{"compound": "Nb3HfC2N2", "space_group": "P3m1", "method": "DFT-PBEsol", "volume [Å^3/atom]": 11.5}